| crystal | functional | remark | 200 °C forward rate constant, log10(k/s⁻¹) | 300 °C forward rate constant, log10(k/s⁻¹) | 400 °C forward rate constant, log10(k/s⁻¹) | log10 of the reverse rate constant in s⁻¹ at 300 °C, per site at unit coverages |
|---|---|---|---|---|---|---|
| COOH(a) → CO2(a) + H(a) on CoSi2(110)-Co/Si | harmonic transition-state theory on rev-vdW-DF2 | this method missed its lab check on barriers | 5.2 | 6.5 | 7.5 | 5.0 |